Simulation summary

crystal  system  theory  remark  result
aqueous-phase oxidation of SiF3-GeH3 (a cluster representing SiGe) at the Si-Ge bond by the HO2⁻ ion  3 further explicit waters, etchant at 1 mol/L, multistep oxidation  ωB97M-V/SMD//B3LYP-D4  this method missed its lab check; ωB97M-V's barriers for Ge and SiGe are far above those from measured etch rates  overall free-energy barrier ΔG‡ (25 °C, largest climb from the reactants or any earlier minimum) 43.4 kJ mol⁻¹; base-10 logarithm of the per-bond Eyring rate in s⁻¹ at 25 °C and an etchant concentration of 1 mol L⁻¹ 5.2
B–F bond-breaking reaction between [B(OH)2F-F]⁻ and OH⁻ in aqueous medium  3 further explicit waters, etchant at 1 mol/L, dissociative path  PBE0-D3(BJ)/SMD//B3LYP-D4  this method missed its lab check; continuum solvation is poor at so high a charge  overall free-energy barrier ΔG‡ (25 °C, largest climb from the reactants or any earlier minimum) 75.1 kJ mol⁻¹; base-10 logarithm of the per-bond Eyring rate in s⁻¹ at 25 °C and an etchant concentration of 1 mol L⁻¹ -0.4
oxidative reaction of CH3C(O)OOH with the Si–Si linkage of the silicon model cluster Si(SiH3)(OH)2–SiH3 in aqueous medium  3 further explicit waters, etchant at 1 mol/L, multistep oxidation  r2SCAN-D4/SMD//B3LYP-D4  this method missed its lab check  overall free-energy barrier ΔG‡ (25 °C, largest climb from the reactants or any earlier minimum) 56.8 kJ mol⁻¹; base-10 logarithm of the per-bond Eyring rate in s⁻¹ at 25 °C and an etchant concentration of 1 mol L⁻¹ 2.8
the aqueous cleavage of the Si-Ge bond of SiHF2-GeH3 (a cluster model of SiGe) by OH⁻  3 further explicit waters, etchant at 1 mol/L, associative path  LC-ωPBE-D3(BJ)/SMD//B3LYP-D4  this method missed its lab check; rough, as its top isn't a saddle; ωB97M-V's barriers for Ge and SiGe are far above those from measured etch rates  overall free-energy barrier ΔG‡ (25 °C, largest climb from the reactants or any earlier minimum) 51.2 kJ mol⁻¹; base-10 logarithm of the per-bond Eyring rate in s⁻¹ at 25 °C and an etchant concentration of 1 mol L⁻¹ 3.8
cleavage of the Si–N bond by aqueous HF2⁻ in the Si(NH2)3-N(CH3)SiH3 cluster model of SiCN  3 further explicit waters, etchant at 1 mol/L, associative path  LC-ωPBE-D3(BJ)/SMD//B3LYP-D4  this method missed its lab check; probably overstates the barrier, as another protonated group would leave first; ωB97M-V's Si-N barriers are far below those from measured etch rates  overall free-energy barrier ΔG‡ (25 °C, largest climb from the reactants or any earlier minimum) 59.7 kJ mol⁻¹; base-10 logarithm of the per-bond Eyring rate in s⁻¹ at 25 °C and an etchant concentration of 1 mol L⁻¹ 2.3
Ge–H bond-breaking reaction of Ge(GeH3)2(SiH3)–H, a cluster model for SiGe, with OH⁻(aq)  3 further explicit waters, etchant at 1 mol/L, an alternative to the lowest path found, direct path with no adduct  ωB97M-V/SMD//B3LYP-D4  this method missed its lab check; ωB97M-V's barriers for Ge and SiGe are far above those from measured etch rates  overall free-energy barrier ΔG‡ (25 °C, largest climb from the reactants or any earlier minimum) 135.5 kJ mol⁻¹
Ge-N scission by HF2⁻ at an oxidized Ge nitride surface (aqueous, cluster model Ge(OH)3-NHGe(OH)3)  3 further explicit waters, etchant at 1 mol/L, associative path  LC-ωPBE-D3(BJ)/SMD//B3LYP-D4  this method missed its lab check  overall free-energy barrier ΔG‡ (25 °C, largest climb from the reactants or any earlier minimum) 30.7 kJ mol⁻¹; base-10 logarithm of the per-bond Eyring rate in s⁻¹ at 25 °C and an etchant concentration of 1 mol L⁻¹ 7.4
aqueous-phase reaction of HF with SiH3–NHSiH3 (hydrogen-rich nitride or polysilazane cluster model) that breaks the Si–N bond  3 further explicit waters, etchant at 1 mol/L, associative path  ωB97M-V/SMD//B3LYP-D4  this method missed its lab check; ωB97M-V's Si-N barriers are far below those from measured etch rates  overall free-energy barrier ΔG‡ (25 °C, largest climb from the reactants or any earlier minimum) 58.2 kJ mol⁻¹; base-10 logarithm of the per-bond Eyring rate in s⁻¹ at 25 °C and an etchant concentration of 1 mol L⁻¹ 2.6; log10 of the bimolecular Eyring rate constant per bond (L mol⁻¹ s⁻¹, 25 °C, dilute limit) 2.6
aqueous-phase scission of the yttrium–oxygen bond in Y(OH)F(H2O)-OY(OH)2(H2O) (a molecular model for Y2O3) by HCl  3 further explicit waters, etchant at 1 mol/L, its parts already together, an alternative to the lowest path found, a path on which the metal first binds the new group  LC-ωPBE-D3(BJ)/SMD//B3LYP-D4  this method missed its lab check; the metal has fewer neighbors than in many solids, so may react far more easily than its film; the metal may hold too few waters; ωB97M-V's barriers on metals are below measured ones; forms with a further bridge, which can be much lower, were left out  overall free-energy barrier ΔG‡ (25 °C, largest climb from the reactants or any earlier minimum) 51.3 kJ mol⁻¹
aqueous etch step in which water breaks the Si-H bond of SiGe (modeled as the cluster Si(GeH3)(SiH3)2-H)  3 further explicit waters, in pure water, associative path  LC-ωPBE-D3(BJ)/SMD//B3LYP-D4  this method missed its lab check  overall free-energy barrier ΔG‡ (25 °C, largest climb from the reactants or any earlier minimum) 143.3 kJ mol⁻¹; log10(k_Eyring/s⁻¹) per bond at 25 °C in pure water -12.3
breaking of the Sc-O bond in a cluster model of Sc2O3, Sc(OH)2(H2O)-OSc(OH)2(H2O), by HF with H3O⁺ participation in the aqueous phase  3 further explicit waters, etchant at 1 mol/L, its parts already together, a path on which the metal first binds the new group  LC-ωPBE-D3(BJ)/SMD//B3LYP-D4  this method missed its lab check; the metal has fewer neighbors than in many solids, so may react far more easily than its film; the metal may hold too few waters; ωB97M-V's barriers on metals are below measured ones; forms with a further bridge, which can be much lower, were left out  overall free-energy barrier ΔG‡ (25 °C, largest climb from the reactants or any earlier minimum) 55.0 kJ mol⁻¹; decadic logarithm of the Eyring–Polanyi rate per bond in s⁻¹ at 25 °C with the pre-formed etchant complex at 1 mol dm⁻³ 3.2
Si–H bond-breaking reaction of Si(GeH3)2F–H, a cluster model for SiGe, with OH⁻(aq)  3 further explicit waters, etchant at 1 mol/L, associative path  r2SCAN-D4/SMD//B3LYP-D4  this method missed its lab check  overall free-energy barrier ΔG‡ (25 °C, largest climb from the reactants or any earlier minimum) 42.2 kJ mol⁻¹; base-10 logarithm of the per-bond Eyring rate in s⁻¹ at 25 °C and an etchant concentration of 1 mol L⁻¹ 5.4